Formula; Space group; System; Method; Formation energy from the elements [eV per atom]
cobalt monohydride; #186; -; r2SCAN; 0.20
cesium hexafluorobismuthate; #148; -; r2SCAN; -2.41
BaSmMn2O5; #123; -; r2SCAN; -2.81
TlAu3S2; P-3m1; -; HSEsol; -0.13
K3LaF6; P21/c; -; PBE; -3.30
Ni2PdBr6; #12; -; r2SCAN+rVV10; -0.57
Lu2TeO6; P21/c; -; r2SCAN+rVV10; -2.74
OsO2F; C2; -; r2SCAN+rVV10; -1.38
CsLiSO3·2H2O; Cm; -; r2SCAN; -1.48
CaReO3; #63; -; r2SCAN; -2.36
cesium lead iodide dibromide; #123; -; r2SCAN+rVV10; -1.34
ScTa3C4; #221; -; r2SCAN; -0.78
RaBa2Sb2; #62; -; r2SCAN+rVV10; -1.25
Sr2CuWO6; I4/m; -; r2SCAN; -2.51
calcium lanthanum sulfide; #36; -; r2SCAN; -2.46
Rb2ZnFeO4; #82; -; PBE; -1.40
HfNbNi6; #187; -; r2SCAN; -0.37
Mg2Sb2O5; #15; -; PBE; -1.89
LaIrSi; #129; -; PBE; -0.93
SnSiN2; #46; -; r2SCAN; -0.54
LuNi4Au; #216; -; r2SCAN; -0.38
lutetium oxyiodide; #166; -; HSE06; -2.74
Na3WO3F3; R3; -; r2SCAN; -2.72
Be4MnN4Cl; #82; -; r2SCAN+rVV10; -0.95
La3Te2I2; #166; -; r2SCAN+rVV10; -1.75
SnIrO4; #109; -; r2SCAN; -1.34
ScTi2Cu2Si3; #63; -; PBE; -0.59
Li3CoH6; #148; -; PBE; -0.32
(PH4)(HF2); #113; -; r2SCAN+D4; -0.86
Li4FeNiSi6; P-3m1; no spin; r2SCAN; -0.26
RbAuCO3; Fmmm; -; HSE06+D3; -1.22
Sr2Fe3As4; #13; -; r2SCAN; -0.65